formula & case & theory & remark & lower bound on log10(r$_{uptake}$ on Ru(0001) / r$_{uptake}$ on HfO$_{2}$) at 150 °C & lower bound on log10(r$_{uptake}$ on Ru(0001) / r$_{uptake}$ on HfO$_{2}$) at 250 °C & lower bound on log10(r$_{uptake}$ on Ru(0001) / r$_{uptake}$ on HfO$_{2}$) at 350 °C & upper limit of log10 of the uptake rate on Ru(0001) over that on HfO$_{2}$ at 150 °C & upper limit of log10 of the uptake rate on Ru(0001) over that on HfO$_{2}$ at 250 °C & upper limit of log10 of the uptake rate on Ru(0001) over that on HfO$_{2}$ at 350 °C \\
\hline
bare Ru(0001) versus amorphous HfO2 with 6.7 OH per nm² & initial uptake of (benzene)(1,3-cyclohexadiene)ruthenium with no inhibitor, precursor at 10 Pa & transition-state theory on optB88-vdW//r2SCAN+rVV10 (no better than guessing on published processes) & r2SCAN+rVV10 missed its lab check on sticking probabilities; first steps on ideal surfaces, not a film's selectivity; one patch of a glass that a learned potential made; the limits are for a further step that takes 1 s or no time; this approach missed its lab check on selectivity; uptake on HfO2 may be too low; uptake on Ru(0001) may be too high & 0.0 & 5.5 & 5.6 & 10.5 & 12.2 & 13.3 \\